Relaxed structures from a DFT study of WF6 adsorbed on bare Re(0001)

They can include metastable forms and reference structures, such as a clean host or a free molecule. Learned potentials proposed many of the starting structures, and made any amorphous part.

A slab (F6Re64W), relaxed in r2SCAN+rVV10 with the first 32 atoms held:
71
Lattice="11.0061 0 0 -5.503 9.5315 0 0 0 28" pbc="T T F"
Re 0 1.589 5
Re 2.752 1.589 5
Re 5.503 1.589 5
Re 8.255 1.589 5
Re -1.376 3.971 5
Re 1.376 3.971 5
Re 4.127 3.971 5
Re 6.879 3.971 5
Re -2.752 6.354 5
Re 0 6.354 5
Re 2.752 6.354 5
Re 5.503 6.354 5
Re -4.127 8.737 5
Re -1.376 8.737 5
Re 1.376 8.737 5
Re 4.127 8.737 5
Re 1.376 0.794 7.226
Re 4.127 0.794 7.226
Re 6.879 0.794 7.226
Re 9.63 0.794 7.226
Re 0 3.177 7.226
Re 2.752 3.177 7.226
Re 5.503 3.177 7.226
Re 8.255 3.177 7.226
Re -1.376 5.56 7.226
Re 1.376 5.56 7.226
Re 4.127 5.56 7.226
Re 6.879 5.56 7.226
Re -2.752 7.943 7.226
Re 0 7.943 7.226
Re 2.752 7.943 7.226
Re 5.503 7.943 7.226
Re 2.739 1.61 9.503
Re 5.498 1.596 9.505
Re 8.26 1.586 9.504
Re -1.367 3.973 9.517
Re 1.367 3.98 9.518
Re 4.122 3.978 9.51
Re 6.873 3.975 9.505
Re -2.759 6.357 9.501
Re -0.003 6.362 9.521
Re 2.746 6.357 9.509
Re 5.496 6.356 9.513
Re -4.163 8.725 9.533
Re -1.382 8.74 9.506
Re 1.369 8.737 9.509
Re 4.135 8.737 9.529
Re 0.009 1.59 9.559
Re 4.166 0.806 11.569
Re 6.86 0.795 11.579
Re 9.567 0.801 11.639
Re 2.751 3.187 11.595
Re 5.49 3.202 11.607
Re 8.229 3.199 11.567
Re -1.38 5.569 11.586
Re 1.378 5.56 11.601
Re 4.121 5.571 11.6
Re 6.861 5.574 11.603
Re -2.733 7.909 11.567
Re -0.001 7.942 11.602
Re 2.731 7.924 11.585
Re 1.503 0.749 11.73
Re -0.028 3.192 11.657
Re 5.488 7.97 11.703
F 5.497 8.561 13.711
F 2.092 0.216 13.777
F 9.414 0.864 13.859
F -0.476 2.994 13.858
W 0.338 1.199 13.962
F 1.608 2.392 14.647
F 0.29 0.449 15.679

A slab (F6Re64W), relaxed in r2SCAN+rVV10 with the first 32 atoms held:
71
Lattice="11.0061 0 0 -5.503 9.5315 0 0 0 28" pbc="T T F"
Re 0 1.589 5
Re 2.752 1.589 5
Re 5.503 1.589 5
Re 8.255 1.589 5
Re -1.376 3.971 5
Re 1.376 3.971 5
Re 4.127 3.971 5
Re 6.879 3.971 5
Re -2.752 6.354 5
Re 0 6.354 5
Re 2.752 6.354 5
Re 5.503 6.354 5
Re -4.127 8.737 5
Re -1.376 8.737 5
Re 1.376 8.737 5
Re 4.127 8.737 5
Re 1.376 0.794 7.226
Re 4.127 0.794 7.226
Re 6.879 0.794 7.226
Re 9.63 0.794 7.226
Re 0 3.177 7.226
Re 2.752 3.177 7.226
Re 5.503 3.177 7.226
Re 8.255 3.177 7.226
Re -1.376 5.56 7.226
Re 1.376 5.56 7.226
Re 4.127 5.56 7.226
Re 6.879 5.56 7.226
Re -2.752 7.943 7.226
Re 0 7.943 7.226
Re 2.752 7.943 7.226
Re 5.503 7.943 7.226
Re 0.012 1.589 9.504
Re 5.508 1.6 9.483
Re 8.257 1.591 9.504
Re -1.377 3.975 9.507
Re 1.38 3.974 9.522
Re 4.114 3.974 9.504
Re 6.878 3.983 9.507
Re -2.751 6.365 9.518
Re -0.001 6.356 9.51
Re 2.748 6.356 9.519
Re 5.498 6.352 9.506
Re -4.122 8.74 9.533
Re -1.389 8.741 9.547
Re 1.369 8.728 9.509
Re 4.118 8.734 9.511
Re 2.752 1.601 9.586
Re 6.901 0.797 11.562
Re 9.609 0.793 11.574
Re -0.025 3.187 11.583
Re 5.527 3.186 11.56
Re 8.261 3.188 11.605
Re 4.118 5.544 11.597
Re -1.369 5.571 11.599
Re 1.373 5.55 11.594
Re 6.866 5.552 11.593
Re 0.014 7.931 11.601
Re 2.745 7.932 11.602
Re 5.468 7.919 11.579
Re 1.296 0.77 11.656
Re 4.18 0.795 11.704
Re 2.748 3.191 11.708
Re -2.795 7.923 11.663
F 2.686 2.538 13.705
F 4.799 1.356 13.768
F 1.134 0.668 13.866
F -3.228 8.086 13.861
W 3.067 0.364 13.955
F -1.151 8.719 14.648
F 3.007 1.11 15.673

A slab (F6Re64W), relaxed in r2SCAN+rVV10 with the first 32 atoms held:
71
Lattice="11.0061 0 0 -5.503 9.5315 0 0 0 28" pbc="T T F"
Re 0 1.589 5
Re 2.752 1.589 5
Re 5.503 1.589 5
Re 8.255 1.589 5
Re -1.376 3.971 5
Re 1.376 3.971 5
Re 4.127 3.971 5
Re 6.879 3.971 5
Re -2.752 6.354 5
Re 0 6.354 5
Re 2.752 6.354 5
Re 5.503 6.354 5
Re -4.127 8.737 5
Re -1.376 8.737 5
Re 1.376 8.737 5
Re 4.127 8.737 5
Re 1.376 0.794 7.226
Re 4.127 0.794 7.226
Re 6.879 0.794 7.226
Re 9.63 0.794 7.226
Re 0 3.177 7.226
Re 2.752 3.177 7.226
Re 5.503 3.177 7.226
Re 8.255 3.177 7.226
Re -1.376 5.56 7.226
Re 1.376 5.56 7.226
Re 4.127 5.56 7.226
Re 6.879 5.56 7.226
Re -2.752 7.943 7.226
Re 0 7.943 7.226
Re 2.752 7.943 7.226
Re 5.503 7.943 7.226
Re 0.003 1.593 9.535
Re 2.742 1.594 9.539
Re 5.505 1.584 9.514
Re 8.246 1.582 9.511
Re -1.369 3.96 9.523
Re 4.114 3.96 9.524
Re 6.875 3.971 9.504
Re -2.751 6.355 9.51
Re 0 6.358 9.503
Re 2.748 6.358 9.506
Re 5.496 6.354 9.512
Re -4.13 8.746 9.499
Re -1.372 8.74 9.509
Re 1.374 8.736 9.524
Re 4.118 8.737 9.509
Re 1.372 3.946 9.57
Re 1.376 0.764 11.62
Re 4.151 0.795 11.591
Re 6.881 0.795 11.601
Re 9.608 0.794 11.584
Re 5.508 3.174 11.594
Re 8.249 3.175 11.591
Re 6.878 5.545 11.607
Re -1.395 5.569 11.577
Re 1.378 5.599 11.565
Re 4.144 5.568 11.582
Re -2.754 7.939 11.578
Re -0.007 7.946 11.6
Re 2.759 7.949 11.609
Re 5.502 7.935 11.58
Re -0.025 3.223 11.736
Re 2.769 3.221 11.73
F 1.365 0.359 13.734
F 0.111 3.785 13.793
F 2.676 3.768 13.794
W 1.384 2.287 14.223
F -0.198 1.613 14.918
F 2.96 1.584 14.905
F 1.396 3.283 15.8

A slab (F6Re64W), relaxed in r2SCAN+rVV10 with the first 32 atoms held:
71
Lattice="11.0061 0 0 -5.503 9.5315 0 0 0 28" pbc="T T F"
Re 0 1.589 5
Re 2.752 1.589 5
Re 5.503 1.589 5
Re 8.255 1.589 5
Re -1.376 3.971 5
Re 1.376 3.971 5
Re 4.127 3.971 5
Re 6.879 3.971 5
Re -2.752 6.354 5
Re 0 6.354 5
Re 2.752 6.354 5
Re 5.503 6.354 5
Re -4.127 8.737 5
Re -1.376 8.737 5
Re 1.376 8.737 5
Re 4.127 8.737 5
Re 1.376 0.794 7.226
Re 4.127 0.794 7.226
Re 6.879 0.794 7.226
Re 9.63 0.794 7.226
Re 0 3.177 7.226
Re 2.752 3.177 7.226
Re 5.503 3.177 7.226
Re 8.255 3.177 7.226
Re -1.376 5.56 7.226
Re 1.376 5.56 7.226
Re 4.127 5.56 7.226
Re 6.879 5.56 7.226
Re -2.752 7.943 7.226
Re 0 7.943 7.226
Re 2.752 7.943 7.226
Re 5.503 7.943 7.226
Re 2.716 6.375 9.446
Re -0.001 1.589 9.523
Re 2.742 1.595 9.53
Re 5.49 1.601 9.519
Re 8.257 1.586 9.51
Re -1.372 3.971 9.51
Re 1.382 3.961 9.521
Re 4.121 3.956 9.546
Re 6.874 3.974 9.53
Re -2.769 6.359 9.519
Re -0.018 6.357 9.504
Re 5.513 6.367 9.546
Re -4.138 8.742 9.53
Re -1.386 8.743 9.509
Re 4.14 8.737 9.522
Re 1.364 8.751 9.504
Re 1.383 0.79 11.6
Re 4.122 0.786 11.6
Re 6.893 0.783 11.585
Re 9.651 0.781 11.605
Re 0.022 3.166 11.605
Re 8.3 3.151 11.58
Re -1.359 5.553 11.585
Re 1.341 5.574 11.552
Re 4.064 5.597 11.551
Re -2.747 7.952 11.6
Re -0.021 7.955 11.604
Re 2.722 7.966 11.552
Re 5.571 3.141 11.668
Re 2.76 3.182 11.719
Re 6.944 5.519 11.668
Re 5.503 7.934 11.719
F 3.343 6.012 13.684
F 3.444 3.656 13.804
W 5.057 5.021 13.758
F 5.433 7.102 13.804
F 5.776 3.198 13.881
F 6.995 5.311 13.881
F 4.839 5.148 15.627

A slab (F6Re64W), relaxed in r2SCAN+rVV10 with the first 32 atoms held:
71
Lattice="11.0061 0 0 -5.503 9.5315 0 0 0 28" pbc="T T F"
Re 0 1.589 5
Re 2.752 1.589 5
Re 5.503 1.589 5
Re 8.255 1.589 5
Re -1.376 3.971 5
Re 1.376 3.971 5
Re 4.127 3.971 5
Re 6.879 3.971 5
Re -2.752 6.354 5
Re 0 6.354 5
Re 2.752 6.354 5
Re 5.503 6.354 5
Re -4.127 8.737 5
Re -1.376 8.737 5
Re 1.376 8.737 5
Re 4.127 8.737 5
Re 1.376 0.794 7.226
Re 4.127 0.794 7.226
Re 6.879 0.794 7.226
Re 9.63 0.794 7.226
Re 0 3.177 7.226
Re 2.752 3.177 7.226
Re 5.503 3.177 7.226
Re 8.255 3.177 7.226
Re -1.376 5.56 7.226
Re 1.376 5.56 7.226
Re 4.127 5.56 7.226
Re 6.879 5.56 7.226
Re -2.752 7.943 7.226
Re 0 7.943 7.226
Re 2.752 7.943 7.226
Re 5.503 7.943 7.226
Re 2.737 1.583 9.534
Re 5.506 1.595 9.492
Re 8.257 1.592 9.508
Re -1.369 3.97 9.515
Re 1.372 3.971 9.497
Re 4.122 3.975 9.511
Re 6.879 3.973 9.518
Re -2.754 6.349 9.505
Re -0.009 6.352 9.515
Re 2.754 6.358 9.526
Re 5.489 6.354 9.532
Re -1.369 8.744 9.497
Re 1.376 8.738 9.51
Re 4.116 8.749 9.55
Re -4.115 8.756 9.451
Re 0.012 1.564 9.561
Re 4.136 0.806 11.588
Re 6.859 0.797 11.578
Re -0.017 3.183 11.588
Re 2.758 3.183 11.573
Re 5.51 3.173 11.597
Re 8.254 3.167 11.592
Re 1.354 5.54 11.578
Re -1.381 5.559 11.6
Re 4.116 5.556 11.648
Re 6.896 5.578 11.603
Re -0.033 7.943 11.585
Re 2.697 7.927 11.626
Re -2.743 7.957 11.575
Re 5.573 7.995 11.619
Re 9.613 0.81 11.688
Re 1.413 0.794 11.855
F 9.67 0.243 13.71
F 1.401 1.219 13.708
F 3.995 5.812 13.815
F 2.77 7.837 13.847
W 4.727 7.67 13.915
F 6.154 6.535 14.414
F 5.52 8.66 15.256

A slab (F6Re64W), relaxed in r2SCAN+rVV10 with the first 32 atoms held:
71
Lattice="11.0061 0 0 -5.503 9.5315 0 0 0 28" pbc="T T F"
Re 0 1.589 5
Re 2.752 1.589 5
Re 5.503 1.589 5
Re 8.255 1.589 5
Re -1.376 3.971 5
Re 1.376 3.971 5
Re 4.127 3.971 5
Re 6.879 3.971 5
Re -2.752 6.354 5
Re 0 6.354 5
Re 2.752 6.354 5
Re 5.503 6.354 5
Re -4.127 8.737 5
Re -1.376 8.737 5
Re 1.376 8.737 5
Re 4.127 8.737 5
Re 1.376 0.794 7.226
Re 4.127 0.794 7.226
Re 6.879 0.794 7.226
Re 9.63 0.794 7.226
Re 0 3.177 7.226
Re 2.752 3.177 7.226
Re 5.503 3.177 7.226
Re 8.255 3.177 7.226
Re -1.376 5.56 7.226
Re 1.376 5.56 7.226
Re 4.127 5.56 7.226
Re 6.879 5.56 7.226
Re -2.752 7.943 7.226
Re 0 7.943 7.226
Re 2.752 7.943 7.226
Re 5.503 7.943 7.226
Re 4.156 8.753 9.439
Re 0.008 1.596 9.519
Re 2.755 1.59 9.512
Re 5.507 1.596 9.527
Re 8.244 1.585 9.534
Re -1.382 3.969 9.505
Re 1.376 3.974 9.506
Re 4.136 3.975 9.522
Re 6.88 3.976 9.525
Re 2.749 6.332 9.534
Re -2.757 6.358 9.513
Re 0.006 6.356 9.504
Re 5.493 6.353 9.533
Re -1.377 8.737 9.519
Re 1.36 8.755 9.543
Re -4.117 8.745 9.555
Re 2.815 7.971 11.543
Re 4.157 0.822 11.597
Re 9.626 0.817 11.585
Re -0.007 3.162 11.585
Re 2.76 3.167 11.582
Re 5.496 3.182 11.605
Re 8.26 3.18 11.61
Re -1.402 5.547 11.566
Re 1.339 5.527 11.632
Re 6.872 5.529 11.606
Re -2.715 7.911 11.62
Re -0.046 7.919 11.621
Re 5.471 7.941 11.599
Re 6.901 0.787 11.728
Re 1.391 0.868 11.656
Re 4.138 5.578 11.693
F -4.133 8.739 13.118
F 7.176 0.081 13.824
F 1.323 5.733 13.838
F 3.656 6.21 13.843
W 2.078 7.552 13.807
F 0.124 7.793 13.842
F 3.233 8.256 15.067

A slab (F6Re64W), relaxed in rev-vdW-DF2 with the first 32 atoms held:
71
Lattice="11.06 0 0 -5.53 9.5782 0 0 0 28.1372" pbc="T T F"
Re 0 1.597 5.024
Re 2.765 1.597 5.024
Re 5.53 1.597 5.024
Re 8.295 1.597 5.024
Re -1.383 3.99 5.024
Re 1.383 3.99 5.024
Re 4.147 3.99 5.024
Re 6.913 3.99 5.024
Re -2.766 6.385 5.024
Re 0 6.385 5.024
Re 2.766 6.385 5.024
Re 5.53 6.385 5.024
Re -4.147 8.78 5.024
Re -1.383 8.78 5.024
Re 1.383 8.78 5.024
Re 4.147 8.78 5.024
Re 1.383 0.798 7.261
Re 4.147 0.798 7.261
Re 6.913 0.798 7.261
Re 9.677 0.798 7.261
Re 0 3.193 7.261
Re 2.765 3.193 7.261
Re 5.53 3.193 7.261
Re 8.295 3.193 7.261
Re -1.383 5.587 7.261
Re 1.383 5.587 7.261
Re 4.147 5.587 7.261
Re 6.913 5.587 7.261
Re -2.766 7.982 7.261
Re 0 7.982 7.261
Re 2.765 7.982 7.261
Re 5.53 7.982 7.261
Re 2.755 1.617 9.545
Re 5.527 1.602 9.547
Re 8.302 1.593 9.547
Re 6.907 3.994 9.549
Re -2.771 6.386 9.545
Re -1.386 8.781 9.547
Re 0.01 1.595 9.605
Re -1.372 3.99 9.559
Re 1.373 3.996 9.562
Re 4.142 3.997 9.555
Re -0.001 6.39 9.562
Re 2.76 6.386 9.553
Re 5.524 6.389 9.555
Re -4.181 8.767 9.573
Re 1.377 8.778 9.552
Re 4.155 8.78 9.571
Re 4.185 0.808 11.623
Re 6.895 0.798 11.635
Re 8.27 3.214 11.623
Re -1.384 5.595 11.642
Re -2.745 7.947 11.621
Re 2.744 7.961 11.641
Re 9.613 0.804 11.696
Re -0.026 3.208 11.711
Re 2.769 3.202 11.651
Re 5.52 3.213 11.662
Re 1.386 5.587 11.657
Re 4.142 5.596 11.656
Re 6.899 5.596 11.658
Re 0 7.981 11.656
Re 5.518 8.005 11.747
Re 1.503 0.756 11.774
F 2.093 0.222 13.85
F 5.518 8.59 13.772
F 9.445 0.86 13.93
F -0.499 3.011 13.932
W 0.33 1.206 14.034
F 1.607 2.412 14.718
F 0.268 0.455 15.765

A slab (F6Re64W), relaxed in vdW-DF2 with the first 32 atoms held:
71
Lattice="11.3362 0 0 -5.6681 9.8175 0 0 0 28.84" pbc="T T F"
Re 0 1.637 5.15
Re 2.835 1.637 5.15
Re 5.668 1.637 5.15
Re 8.503 1.637 5.15
Re -1.417 4.09 5.15
Re 1.417 4.09 5.15
Re 4.251 4.09 5.15
Re 7.085 4.09 5.15
Re -2.835 6.545 5.15
Re 0 6.545 5.15
Re 2.835 6.545 5.15
Re 5.668 6.545 5.15
Re -4.251 8.999 5.15
Re -1.417 8.999 5.15
Re 1.417 8.999 5.15
Re 4.251 8.999 5.15
Re 1.417 0.818 7.443
Re 4.251 0.818 7.443
Re 7.085 0.818 7.443
Re 9.919 0.818 7.443
Re 0 3.272 7.443
Re 2.835 3.272 7.443
Re 5.668 3.272 7.443
Re 8.503 3.272 7.443
Re -1.417 5.727 7.443
Re 1.417 5.727 7.443
Re 4.251 5.727 7.443
Re 7.085 5.727 7.443
Re -2.835 8.181 7.443
Re 0 8.181 7.443
Re 2.835 8.181 7.443
Re 5.668 8.181 7.443
Re 5.666 1.642 9.789
Re 8.511 1.632 9.789
Re 2.819 1.654 9.796
Re -1.406 4.089 9.8
Re 1.406 4.097 9.805
Re 4.246 4.095 9.794
Re 7.08 4.093 9.792
Re -2.84 6.545 9.787
Re -0.002 6.55 9.806
Re 2.83 6.546 9.794
Re 5.663 6.551 9.795
Re -4.286 8.989 9.83
Re -1.42 9 9.786
Re 1.411 8.998 9.794
Re 4.26 9 9.818
Re 0.015 1.631 9.862
Re 4.288 0.828 11.913
Re 7.071 0.817 11.926
Re 2.846 3.285 11.938
Re 8.474 3.296 11.915
Re -1.417 5.732 11.933
Re 1.424 5.726 11.947
Re 4.247 5.733 11.944
Re 7.075 5.734 11.948
Re -2.812 8.147 11.909
Re -0.002 8.181 11.945
Re 2.809 8.16 11.931
Re 9.85 0.822 11.978
Re -0.02 3.293 11.99
Re 5.657 3.289 11.954
Re 5.655 8.194 12.042
Re 1.539 0.784 12.124
F 5.661 8.744 14.105
F 2.17 0.178 14.257
F 9.76 0.883 14.323
F -0.408 3.044 14.293
W 0.392 1.201 14.477
F 1.677 2.403 15.225
F 0.352 0.323 16.18

A slab (F6Re64W), relaxed in rev-vdW-DF2 with the first 32 atoms held:
71
Lattice="11.06 0 0 -5.53 9.5782 0 0 0 28.1372" pbc="T T F"
Re 0 1.597 5.024
Re 2.765 1.597 5.024
Re 5.53 1.597 5.024
Re 8.295 1.597 5.024
Re -1.383 3.99 5.024
Re 1.383 3.99 5.024
Re 4.147 3.99 5.024
Re 6.913 3.99 5.024
Re -2.766 6.385 5.024
Re 0 6.385 5.024
Re 2.766 6.385 5.024
Re 5.53 6.385 5.024
Re -4.147 8.78 5.024
Re -1.383 8.78 5.024
Re 1.383 8.78 5.024
Re 4.147 8.78 5.024
Re 1.383 0.798 7.261
Re 4.147 0.798 7.261
Re 6.913 0.798 7.261
Re 9.677 0.798 7.261
Re 0 3.193 7.261
Re 2.765 3.193 7.261
Re 5.53 3.193 7.261
Re 8.295 3.193 7.261
Re -1.383 5.587 7.261
Re 1.383 5.587 7.261
Re 4.147 5.587 7.261
Re 6.913 5.587 7.261
Re -2.766 7.982 7.261
Re 0 7.982 7.261
Re 2.765 7.982 7.261
Re 5.53 7.982 7.261
Re -1.387 3.987 9.548
Re 1.384 3.994 9.549
Re 0.006 6.386 9.548
Re 4.177 8.795 9.487
Re 0.009 1.603 9.561
Re 2.769 1.598 9.556
Re 5.536 1.602 9.569
Re 8.285 1.593 9.573
Re 4.157 3.995 9.565
Re 6.914 3.994 9.568
Re -2.769 6.389 9.558
Re 2.761 6.366 9.576
Re 5.521 6.383 9.572
Re -4.136 8.786 9.596
Re -1.382 8.779 9.561
Re 1.37 8.795 9.587
Re 9.674 0.818 11.641
Re -0.006 3.176 11.642
Re 2.774 3.179 11.639
Re -1.407 5.573 11.625
Re 2.829 8.008 11.608
Re 4.175 0.824 11.653
Re 1.397 0.866 11.707
Re 5.525 3.195 11.662
Re 8.302 3.196 11.664
Re 1.347 5.552 11.684
Re 4.157 5.603 11.733
Re 6.909 5.555 11.661
Re -2.729 7.949 11.674
Re -0.046 7.958 11.675
Re 5.501 7.979 11.653
Re 6.934 0.789 11.77
F -4.156 8.782 13.205
F 7.2 0.089 13.881
F 1.316 5.748 13.91
F 3.664 6.249 13.929
W 2.076 7.582 13.888
F 0.111 7.83 13.922
F 3.225 8.309 15.159

A slab (F6Re64W), relaxed in vdW-DF2 with the first 32 atoms held:
71
Lattice="11.3362 0 0 -5.6681 9.8175 0 0 0 28.84" pbc="T T F"
Re 0 1.637 5.15
Re 2.835 1.637 5.15
Re 5.668 1.637 5.15
Re 8.503 1.637 5.15
Re -1.417 4.09 5.15
Re 1.417 4.09 5.15
Re 4.251 4.09 5.15
Re 7.085 4.09 5.15
Re -2.835 6.545 5.15
Re 0 6.545 5.15
Re 2.835 6.545 5.15
Re 5.668 6.545 5.15
Re -4.251 8.999 5.15
Re -1.417 8.999 5.15
Re 1.417 8.999 5.15
Re 4.251 8.999 5.15
Re 1.417 0.818 7.443
Re 4.251 0.818 7.443
Re 7.085 0.818 7.443
Re 9.919 0.818 7.443
Re 0 3.272 7.443
Re 2.835 3.272 7.443
Re 5.668 3.272 7.443
Re 8.503 3.272 7.443
Re -1.417 5.727 7.443
Re 1.417 5.727 7.443
Re 4.251 5.727 7.443
Re 7.085 5.727 7.443
Re -2.835 8.181 7.443
Re 0 8.181 7.443
Re 2.835 8.181 7.443
Re 5.668 8.181 7.443
Re 0.01 1.639 9.787
Re 2.832 1.634 9.794
Re 5.691 1.628 9.821
Re 8.482 1.628 9.81
Re -1.426 4.09 9.786
Re 1.415 4.103 9.788
Re 4.259 4.093 9.779
Re 7.084 4.1 9.794
Re 0.007 6.544 9.792
Re -2.835 6.554 9.812
Re 2.816 6.553 9.837
Re 5.665 6.554 9.81
Re -1.415 8.994 9.798
Re 1.424 9.007 9.838
Re 4.256 9.004 9.772
Re -4.241 9.003 9.852
Re 9.882 0.841 11.918
Re 4.268 0.85 11.927
Re -0.01 3.237 11.925
Re 2.841 3.252 11.922
Re 5.636 3.301 11.928
Re 8.529 3.304 11.931
Re -1.429 5.73 11.92
Re 4.278 5.717 11.928
Re 7.088 5.694 11.946
Re -0.016 8.191 11.941
Re 1.41 0.897 11.984
Re 1.388 5.661 11.965
Re -2.759 8.143 11.984
Re 5.609 8.162 11.96
Re 2.895 8.194 12.087
Re 7.085 0.862 12.165
F -4.251 9.004 13.509
F 6.931 1.156 14.107
F 1.389 5.712 14.259
W 2.23 7.535 14.399
F 0.343 8.095 14.462
F 3.741 6.548 15.03
F 2.737 9.011 15.445
